Computed values

crystal & system & method & remark & result \\
\hline
silanol-terminated SiO$_{2}$ (α-cristobalite, (101) face) with 4.9 single ≡Si–OH sites per nm² & O atom (in a molecule with no bond to the surface; bonded to C and Si; accepting an H bond from O; one of 3 alike) of intact adsorbed SiMe(OMe)3, θ = 0.61 nm⁻² & HSE06 ΔSCF on r2SCAN+rVV10 geometries & not checked against measurements & core-level O 1s binding-energy shift (relative to O bonded to C and Si in gaseous SiMe(OMe)3) 0.78 eV \\
Al$_{2}$O$_{3}$/GaN(0001) stack & O atom (bonded to 2 Al at 1.94 to 1.96 Å and 2 Ga at 2.01 to 2.07 Å; 4.4 Å from the defect's centre; 0.8 Å into the amorphous Al2O3 from the interface at the Ga face (0001) of GaN) at an N vacancy with added 2 F (charge +1; 1.1 Å into the GaN from the interface at the Ga face (0001) of GaN) in a stack & PBEsol ΔSCF on HSE06 geometries & atoms' shifts narrowly missed their lab check; one small model of the interface; the glass has partly ordered; includes a wider rearrangement of the stack & XPS binding-energy shift of O 1s from the same atom's defect-free value 0.47 eV; initial-state term of ΔE$_{B}$(O 1s) relative to the same atom in the defect-free model 0.73 eV; final-state contribution to the O 1s core-level shift relative to the same atom without the defect -0.26 eV \\
Hf$_{0.5}$Zr$_{0.5}$O$_{2}$/SiO$_{2}$ bilayer on (001) silicon & O atom (bonded to 1 H at 0.97 Å, 1 Si at 1.70 Å and 1 Zr at 2.22 Å; bonded to the added H; 2.3 Å into the amorphous SiO2 from the SiO2/Hf0.5Zr0.5O2 interface nearest the channel's lower face) at interstitial H (charge +1; 2.8 Å into the amorphous SiO2 from the SiO2/Hf0.5Zr0.5O2 interface nearest the channel's lower face) in a stack & r2SCAN ΔSCF on HSE06 geometries & atoms' shifts narrowly missed their lab check; one small model of the interface & O 1s XPS peak shift on the binding-energy scale, measured from the mean position inside the defect-free amorphous SiO$_{2}$ covering the top of the channel 1.45 eV \\
non-crystalline In–Ga–Zn oxide with [In]:[Ga]:[Zn] = 4:1:1 & O atom (neighbours In at 2.23 Å (which has 6 O), In at 2.23 Å (6 O), In at 2.23 Å (6 O)), no defects, quench #7 & r2SCAN ΔSCF & not checked against measurements; a learned potential made the glass & O 1s core-level binding energy shift relative to the O average in the defect-free film -0.82 eV \\
amorphous indium zinc oxide with an atomic In:Zn ratio of 5:1 & O atom (of a hydroxyl; neighbours In at 2.18 Å (which has 4 O), In at 2.32 Å (6 O), In at 2.32 Å (6 O); H at 0.979 Å; 0.98 Å from the defect) at interstitial H (charge -1; as a hydroxyl; nearest metals In at 2.4 Å, In at 2.7 Å, In at 2.8 Å, In at 2.8 Å and Zn at 3.2 Å) & LAK ΔSCF on r2SCAN geometries & a learned potential made the glass; it may ionize in a larger cell; metals trap two of the electrons, and in HSE06 such forms are almost never as stable as charge +1; includes a lasting rearrangement of the glass; without the cell's charged background, about 0.2 eV higher per unit of positive charge & O 1s core-level binding energy shift relative to the O average in the defect-free film 2.13 eV \\
amorphous Ga-Zn oxide (Ga:Zn = 1:1) & O atom (of a hydroxyl; neighbours Zn at 1.96 Å (which has 4 O), Ga at 2.11 Å (5 O), Zn at 2.27 Å (5 O); H at 0.974 Å; 0.97 Å from the defect) at interstitial H (charge -1; as a hydroxyl; nearest metals Zn at 2.4 Å, Zn at 2.5 Å, Ga at 2.6 Å, Ga at 2.8 Å and Zn at 3.0 Å) & HSE06 ΔSCF on r2SCAN geometries & a learned potential made the glass; metals trap two of the electrons; includes a lasting rearrangement of the glass; without the cell's charged background, about 0.2 eV higher per unit of positive charge & O 1s core-level binding energy shift relative to the O average in the defect-free film 0.55 eV \\
bare m-ZrO$_{2}$(-111) surface & O atom (bonded to 2 O, and to Zr of the surface) of intact adsorbed O3, θ = 0.75 nm⁻² & r2SCAN ΔSCF on r2SCAN+rVV10 geometries & not checked against measurements; less sure, as electrons probably drifted into a level that the hole pulls down & core-level O 1s binding-energy shift relative to O bonded to 2 O in gaseous O$_{3}$ -7.21 eV; ΔE$_{FS}$, final-state contribution to the O 1s BE shift relative to O bonded to 2 O in gaseous O$_{3}$ -3.27 eV \\
amorphous indium zinc oxide with an atomic In:Zn ratio of 1:1 & random atom, no defects & r2SCAN ΔSCF & not checked against measurements; a learned potential made the glass & mean shift in O 1s core-electron binding energy (ΔCEBE) across 56 sites, measured from the oxygen average in the defect-free film -0.01 eV; XPS binding-energy shift of O 1s from the oxygen average in the defect-free film (lowest value among 56 sites) -0.44 eV; shift in O 1s core-electron binding energy (ΔCEBE) from the O average of the film without defects, maximum of 56 sites 0.49 eV; 1-sigma scatter of the oxygen 1s core-electron binding energy shift (ΔCEBE) across 56 sites 0.26 eV; O 1s core-level binding energy shift relative to the O average in the defect-free film, averaged over the 3 sites bonded to 2 In and 1 Zn -0.23 eV; O 1s core-level binding energy shift relative to the O average in the defect-free film, averaged over the 20 sites bonded to 2 In and 2 Zn 0.12 eV \\
o-HfO$_{2}$(100)/a-Al$_{2}$O$_{3}$ heterostructure & O atom (bonded to 3 Al at 1.77 to 1.78 Å; 3.8 Å into the amorphous Al2O3 from the interface) in a stack & HSE06 ΔSCF & atoms' shifts narrowly missed their lab check; one small model of the interface & oxygen 1s binding energy minus its average over the interior of the amorphous Al$_{2}$O$_{3}$ layer 0.57 eV \\
amorphous In-Ga-Zn oxide (In:Ga:Zn = 1:3:6) & O atom (neighbours Zn at 1.87 Å (which has 4 O), Zn at 1.97 Å (4 O), Zn at 2.03 Å (4 O), In at 2.23 Å (5 O); 3.72 Å from the defect) at an O vacancy (charge +2; the missing O was bonded to 1 In and 3 Zn; nearest metals Zn at 2.0 Å, Zn at 2.0 Å, In at 2.4 Å, Zn at 2.5 Å and Zn at 2.9 Å) & HSE06 ΔSCF on r2SCAN geometries & not checked against measurements; a learned potential made the glass; without the cell's charged background, about 0.2 eV higher per unit of positive charge & O 1s core-level binding energy shift relative to the O average in the defect-free film 0.10 eV \\
a-Al$_{2}$O$_{3}$/(-201) β-Ga$_{2}$O$_{3}$ heterostructure & O atom (bonded to 4 Ga at 1.85 to 2.17 Å; 5.0 Å from the defect's centre; 3.4 Å into the β-Ga2O3 from the interface) at an O vacancy (charge 0; 3.1 Å into the β-Ga2O3 from the interface) in a stack & PBEsol ΔSCF on HSE06 geometries & atoms' shifts narrowly missed their lab check; one small model of the interface; the glass has partly ordered & XPS binding-energy shift of O 1s from the same atom's defect-free value 0.03 eV; initial-state term of ΔE$_{B}$(O 1s) relative to the same atom in the defect-free model 0.02 eV; final-state contribution to the O 1s core-level shift relative to the same atom without the defect 0.01 eV \\
non-crystalline In–Ga–Zn oxide with [In]:[Ga]:[Zn] = 2:3:1 & O atom (neighbours Ga at 1.79 Å (which has 4 O), In at 2.11 Å (5 O), In at 2.14 Å (6 O); 3.22 Å from the defect) at an O vacancy with one H 2.5 Å away (charge -1; as H on metal; the missing O was bonded to 2 Ga and 1 Zn; the metals nearest to the vacant site are Ga at 1.4 Å, Zn at 1.6 Å, Ga at 2.9 Å, Ga at 3.4 Å and Zn at 3.4 Å) & r2SCAN ΔSCF & not checked against measurements; a learned potential made the glass; metals trap two of the electrons, and in HSE06 such forms are almost never as stable as charge +1; without the cell's charged background, about 0.2 eV higher per unit of positive charge & O 1s core-level binding energy shift relative to the O average in the defect-free film -0.11 eV \\
Si(001) with an overlayer of SiO$_{2}$ & O atom (bonded to 2 Si at 1.64 to 1.65 Å with an angle of 136°; 3.5 Å from the defect's centre; 0.2 Å into the amorphous SiO2 from the interface) at a Si dangling bond (backed by three Si, a centre of the Pb family) (charge -1; 0.8 Å into the Si from the interface) in a stack & r2SCAN ΔSCF on HSE06 geometries & atoms' shifts narrowly missed their lab check; one small model of the interface & oxygen 1s binding energy minus its average over the interior of the amorphous SiO$_{2}$ lacking the defect -1.67 eV \\
amorphous HfO2 on monolayer WSe2 & O atom (bonded to 3 Hf at 1.98 to 2.18 Å; 5.1 Å from the defect's centre; 3.3 Å into the amorphous HfO2 from the interface) at a Se vacancy with added 2 F (charge -1; spin moment 1 μB; 1.3 Å into the monolayer WSe2 from the interface) in a stack & HSE06 ΔSCF on HSE06+D3(BJ) geometries & atoms' shifts narrowly missed their lab check; one small model of the interface; the mean of any spin-split line & oxygen 1s binding energy minus its average over the interior of the amorphous HfO$_{2}$ lacking the defect -0.13 eV \\
HfO$_{2}$/SiO$_{2}$/Si$_{0.5}$Ge$_{0.5}$(001) (channel strained to Si) & O atom (bonded to 2 Si at 1.61 to 1.65 Å with an angle of 148°; 2.2 Å from the defect's centre; 1.1 Å into the amorphous SiO2 from the Si0.5Ge0.5/SiO2 interface at the channel's upper face) at an O vacancy (charge 0; 0.1 Å into the amorphous SiO2 from the Si0.5Ge0.5/SiO2 interface at the channel's upper face) in a stack & r2SCAN ΔSCF on HSE06 geometries & atoms' shifts narrowly missed their lab check; one small model of the interface; the alloy is an ordered stand-in & XPS binding-energy shift of O 1s from the same atom's defect-free value -0.10 eV \\
amorphous In-Ga-Zn oxide (In:Ga:Zn = 3:2:1) & O atom (of a hydroxyl; neighbours In at 2.20 Å (which has 6 O), In at 2.21 Å (5 O); H at 1.002 Å; 1.0 Å from the defect) at interstitial H (charge +1; as a hydroxyl; nearest metals In at 2.4 Å, In at 2.6 Å, Ga at 3.0 Å, In at 3.1 Å and In at 3.3 Å) & r2SCAN ΔSCF & a learned potential made the glass; without the cell's charged background, about 0.2 eV higher per unit of positive charge & O 1s core-level binding energy shift relative to the O average in the defect-free film 0.90 eV \\
alpha-Al$_{2}$O$_{3}$ & Ga–Ge defect pair (Ga$_{\mathrm{Al}}$–Ge$_{\mathrm{Al}}$), charge +1, atom: O with 2 Al at 1.87 to 1.89 Å, 1 Ge at 1.95 Å and 1 Ga at 2.10 Å, 2.0 Å from the defect & PBEsol ΔSCF on r2SCAN geometries & such values missed their lab check & O 1s core-level shift relative to the perfect crystal 0.56 eV \\
Ge(001) with an overlayer of HfO$_{2}$ & O atom (bonded to 1 Ge at 1.73 Å and 1 Hf at 2.00 Å with an angle of 171°; 3.7 Å from the defect's centre; 0.8 Å into the amorphous HfO2 from the interface) at a Ge dangling bond (backed by three Ge) (charge -1; 0.2 Å into the Ge from the interface) in a stack & r2SCAN ΔSCF on HSE06 geometries & atoms' shifts narrowly missed their lab check; one small model of the interface & oxygen 1s binding energy minus its average over the interior of the amorphous HfO$_{2}$ lacking the defect -0.47 eV \\
beta-Ga$_{2}$O$_{3}$ & Au-for-Ga substitution (Au$_{\mathrm{Ga}}$), charge -2, on the Ga site with 6 O at 1.94 to 2.07 Å, atom: O with 2 Ga at 1.86 to 1.88 Å and 1 Au at 2.04 Å, 2.0 Å from the defect & r2SCAN ΔSCF & such values missed their lab check & O 1s BE shift referenced to the same crystallographic site in the pristine host -0.96 eV; O 1s core-level shift with respect to the site-averaged pristine bulk value -1.19 eV; O 1s initial-state CLS vs. the equivalent site in defect-free bulk -0.63 eV; ΔE$_{B}$(O 1s) due to final-state effects (vs. the same site in the pristine host) -0.33 eV \\
hydroxylated (001) surface of anatase TiO$_{2}$ with 4.7 terminal OH groups per nm² & O atom (in ClMoO2; bonded to Mo, and to Ti of the surface) of the adsorbed product of the step O-H* + MoO2Cl2 → O-MoO2Cl* + HCl, θ = 0.78 nm⁻² & r2SCAN ΔSCF on r2SCAN+rVV10 geometries & not checked against measurements; the real surface's full reconstruction is left out; the product may have lower forms & ΔBE(O 1s) vs. O bonded to Mo in MoO$_{2}$Cl$_{2}$(g) -1.96 eV; initial-state contribution to the oxygen 1s chemical shift from oxygen bonded to molybdenum in MoO$_{2}$Cl$_{2}$ vapour -0.38 eV \\
GaN/SiO$_{2}$ heterostructure formed on the polar surfaces of GaN & O atom (bonded to 1 Si at 1.61 Å and 1 Ga at 1.83 Å with an angle of 155°; 3.0 Å from the defect's centre; 1.0 Å into the amorphous SiO2 from the interface at the Ga face (0001) of GaN) at a Ga dangling bond (backed by three N) with added Cl (charge 0; 0.1 Å into the amorphous SiO2 from the interface at the Ga face (0001) of GaN) in a stack & HSE06 ΔSCF & atoms' shifts narrowly missed their lab check; one small model of the interface & XPS binding-energy shift of O 1s from the same atom's defect-free value -0.04 eV \\
amorphous Si$_{3}$N$_{4}$ with NH$_{2}$ and NH surface densities of 4.3 and 4.3 nm⁻², respectively & O atom (in a molecule with no bond to the surface; bonded to C; accepting an H bond from N) of intact adsorbed acetic acid, θ = 0.86 nm⁻² & HSE06 ΔSCF on r2SCAN+rVV10 geometries & not checked against measurements; one small patch, and a learned potential made the glass; the surface is metastable, as it has a lower form & ΔBE(O 1s) vs. O bonded to C in AcOH(g) -2.29 eV \\
Al2O3 on Si(001) & O atom (bonded to 1 P at 1.65 Å and 1 Si at 1.67 Å with an angle of 158°; bonded to the added P; 0.1 Å into the Si from the interface) at a Si dangling bond (backed by two Si and one O) with P in place of the Si (charge 0; 0.5 Å into the Si from the interface) in a stack & PBEsol ΔSCF on HSE06 geometries & atoms' shifts narrowly missed their lab check; one small model of the interface; includes this model's interface dipole & oxygen 1s binding energy minus its average over the interior of the amorphous Al$_{2}$O$_{3}$ lacking the defect -0.32 eV; initial-state contribution to the O 1s core-level shift relative to the mean line position inside defect-free amorphous Al$_{2}$O$_{3}$ 0.79 eV; core-hole screening part of the oxygen 1s XPS peak shift from the mean position inside the defect-free amorphous Al$_{2}$O$_{3}$ layer -1.11 eV \\
amorphous indium zinc oxide with an atomic In:Zn ratio of 1:5 & O atom (neighbours Zn at 1.97 Å (which has 4 O), In at 2.07 Å (5 O), Zn at 2.08 Å (5 O)), no defects, quench #6 & r2SCAN ΔSCF & not checked against measurements; a learned potential made the glass & O 1s core-level binding energy shift relative to the O average in the defect-free film -0.52 eV \\